Simulation summary

Nb3S8W (Cm) by HSE06 -> density of electronic states g(E) within roughly 0.4 eV on either side of the Fermi level 0.478 states/eV per atom
TaFe2Ni9 (P4/mmm), neutral Ta-on-Fe antisite, 48-atom cell by r2SCAN -> density of electronic states g(E) within roughly 0.4 eV on either side of the Fermi level 0.518 states/eV per atom, near-EF spin polarization -50.56 %, net spin magnetization integrated over the cell 35.26 μ_B, largest local spin magnetic moment μ_spin 3.358 μ_B
Ga6RuSr2 (P-3), In_Ga, 1 of 18 replaced by HSE06 -> density of electronic states g(E) within roughly 0.4 eV on either side of the Fermi level 0.337 states/eV per atom
HfPtNi4 (F-43m) by HSE06 -> density of electronic states g(E) within roughly 0.4 eV on either side of the Fermi level 0.568 states/eV per atom
CoNi (Pmmn), Vac_Co^{×} (next to 4 Co and 8 Ni), 24 atoms/cell by rMS-RPBEl -> density of electronic states g(E) within roughly 0.4 eV on either side of the Fermi level 0.920 states/eV per atom, near-EF spin polarization -66.62 %, net spin magnetization integrated over the cell 27.98 μ_B, largest local spin magnetic moment μ_spin 1.914 μ_B
O6Rh2Sr (P-31m) by PBEsol+SOC -> density of electronic states g(E) within roughly 0.4 eV on either side of the Fermi level 0.771 states/eV per atom, largest local spin magnetic moment μ_spin 0.506 μ_B, magnitude of the largest atomic orbital magnetic moment 0.011 μ_B
C3In2N3Ti8 (P-3m1), W_Ti (next to 6 C), 3.12% W substitution by r2SCAN -> density of electronic states g(E) within roughly 0.4 eV on either side of the Fermi level 0.351 states/eV per atom
L12 MnPt3 (Pm-3m), Ir substituting for Pt, 4.17% Ir by HSE06 -> density of electronic states g(E) within roughly 0.4 eV on either side of the Fermi level 0.501 states/eV per atom, near-EF spin polarization 8.84 %, net spin magnetization integrated over the cell 39.18 μ_B, largest local spin magnetic moment μ_spin 4.308 μ_B